Simulation summary

RPBE ΔSCF on r2SCAN+rVV10 geometries predicts that a Cl atom (in Cl3Si; bonded to Si, and to Al of the surface) of reacted SiCl4 (split into Cl3Si (on Al) and Cl (on Al)) on bare Al(111) (coverage 0.91 per nm²) (remark: its lab check passed, but had no case like this; other products may be lower) has a binding energy of the Cl 2p3/2 photoemission line (zero at the Fermi level, calibrated using one measured line) of 199.37 eV.
r2SCAN on r2SCAN+rVV10 geometries predicts that one H2 molecule in borophosphosilicate glass (BPSG) with 3 B and 2 P atoms per 14 Si atoms (Si28B6P4O75 cell) (most stable location in one simulation box, center-to-nearest-atom distance in undisturbed glass: 3.06 Å, shortest contact: H···O 2.73 Å) (remark: not checked against measurements; the glass is a bond-switching model) has a binding energy of the dissolved species in the host (free gas as zero, negative if bound) of -0.06 eV.